HSE06 gives SrInP (space group P4/nmm, no. 129) a DOS within ~0.4 eV of EF of 0.173 states/eV per atom. r2SCAN predicts that Nb replacing Ta in TaPt2Ni (space group Pmmn, no. 59) (1 out of 8) has a DOS within ~0.4 eV of EF of 0.534 states/eV per atom. PBEsol gives Zn replacing Cu in Ir2PtCuAl8 (space group P422, no. 89) (1 out of 4) a DOS within ~0.4 eV of EF of 0.440 states/eV per atom. SCAN predicts that Pd5AuSb (space group P4/mmm) has a DOS within ~0.4 eV of EF of 0.528 states/eV per atom. r2SCAN predicts that a neutral S-on-Se antisite (site 1 of 3) in Sc4SSe5 (space group C2/m) (30-atom cell) has a DOS within ~0.4 eV of EF of 0.110 states/eV per atom. LAK predicts that In2ScAg2Pd (space group I4/mmm, no. 139) has a DOS within ~0.4 eV of EF of 0.257 states/eV per atom. LDA+SOC predicts that Zr8C5N3 (space group R-3m, no. 166) has a DOS within ~0.4 eV of EF of 0.248 states/eV per atom. BLYP predicts that Ba replacing Sr in SrMgPtGa2 (space group C2, no. 5) (1 out of 5) has a DOS within ~0.4 eV of EF of 0.491 states/eV per atom. SOGGA predicts that a neutral Ni-on-Ga antisite (4-fold site) in Y2Ni4Ga3Si (space group P-4m2, no. 115) (cell size N_atoms = 30) has a DOS within ~0.4 eV of EF of 0.682 states/eV per atom. PBEsol gives a neutral Ga-on-Pt antisite in ScPt2Zn2Ga2 (space group R-3m, no. 166) (cell size N_atoms = 28) a DOS within ~0.4 eV of EF of 0.387 states/eV per atom. PBEsol predicts that a neutral missing Sn atom (site 1 of 5) in ordered Sn0.5Ge0.4Si0.1 (space group Cm, no. 8) (cell size N_atoms = 30) has a DOS within ~0.4 eV of EF of 0.260 states/eV per atom. LDA gives TiMo3Se6Te2 (space group Imm2, no. 44) a DOS within ~0.4 eV of EF of 0.457 states/eV per atom. PBEsol gives V substituting for Mn in TiMo2Mn (space group F-43m) (1 in 8) a DOS within ~0.4 eV of EF of 0.746 states/eV per atom. optB88-vdW gives Ti3Pd5 (space group P4/mmm, no. 123) a DOS within ~0.4 eV of EF of 0.815 states/eV per atom. r2SCAN predicts that a neutral Au vacancy (site 2 of 4) in Au7In6Sb2 (space group P-3m1) (45-atom cell) has a DOS within ~0.4 eV of EF of 0.377 states/eV per atom. LDA gives CrIr3 (space group Pm-3m, no. 221) (remark: doubtful: the average over energy may be far from the value at the Fermi level itself, and can even change the other way) a DOS within ~0.4 eV of EF of 0.798 states/eV per atom and an electron spin polarization in an energy window around EF of 32.01 %. r2SCAN gives Hg replacing Zn in PtAu2Zn (space group P4mm, no. 99) (1 out of 8) a DOS within ~0.4 eV of EF of 0.292 states/eV per atom. r²SCAN-L gives Mo5CrC6 (space group Imm2, no. 44) a DOS within ~0.4 eV of EF of 0.266 states/eV per atom. r2SCAN gives a neutral missing Zr atom in Zr2RuGe2 (space group P4/mbm, no. 127) (cell size N_atoms = 30) a DOS within ~0.4 eV of EF of 0.486 states/eV per atom. PBEsol gives a neutral missing Ni atom (site 3 of 3) in FeNi7 (space group P4/mmm, no. 123) (cell size N_atoms = 32) a DOS within ~0.4 eV of EF of 1.190 states/eV per atom, an electron spin polarization in an energy window around EF of -54.97 %, a total spin magnetic moment of the cell of 27.48 μ_B and a highest spin magnetic moment among all atomic sites of 2.840 μ_B. BEEF-vdW gives a neutral missing Ga atom in CuZn2GaSe4 (space group R3m, no. 160) (cell size N_atoms = 32) a DOS within ~0.4 eV of EF of 0.304 states/eV per atom. optB88-vdW predicts that Sn replacing Bi in Pd6BBi2 (space group Fm-3m, no. 225) (1 out of 8) has a DOS within ~0.4 eV of EF of 0.573 states/eV per atom. r2SCAN predicts that Mo replacing Sn in Ta3Sn (space group Pm-3n, no. 223) (1 out of 8) has a DOS within ~0.4 eV of EF of 0.871 states/eV per atom. r2SCAN gives Sc replacing Ta (site 2 of 4) in Ta8RuAlC6 (space group P-6m2, no. 187) (doped with 12.5% scandium) a DOS within ~0.4 eV of EF of 0.356 states/eV per atom. OFR2 predicts that a (11-20) slab of HfPo (space group P63/mmc, no. 194) (9.3 Å slab) has a DOS within ~0.4 eV of EF of 0.631 states/eV per atom. r²SCAN+rVV10 predicts that a neutral O interstitial in Pt3Ni5 (space group Cmmm, no. 65) (cell size N_atoms = 32) has a DOS within ~0.4 eV of EF of 0.991 states/eV per atom, an electron spin polarization in an energy window around EF of -61.71 % and a highest spin magnetic moment among all atomic sites of 1.053 μ_B. LDA predicts that a neutral N interstitial in ZrTiTe4 (space group P2/m) (48-atom cell) has a DOS within ~0.4 eV of EF of 0.435 states/eV per atom. r2SCAN predicts that As replacing Al (site 2 of 3) in WAl5 (space group P6322, no. 182) (1 out of 40) has a DOS within ~0.4 eV of EF of 0.215 states/eV per atom. HSE06 predicts that As replacing Si (6-fold site) in Zr2Ni12Si7 (space group P-3, no. 147) (1 out of 14) has a DOS within ~0.4 eV of EF of 0.359 states/eV per atom. LDA predicts that MnNi4Si6 (space group I-42m, no. 121) has a DOS within ~0.4 eV of EF of 0.436 states/eV per atom, an electron spin polarization in an energy window around EF of -19.20 % and a highest spin magnetic moment among all atomic sites of 3.219 μ_B. SOGGA predicts that TaPd6Al (space group P4/mmm, no. 123) has a DOS within ~0.4 eV of EF of 0.219 states/eV per atom. WC gives CoMgIn3 (space group Pm-3m, no. 221) a DOS within ~0.4 eV of EF of 0.511 states/eV per atom.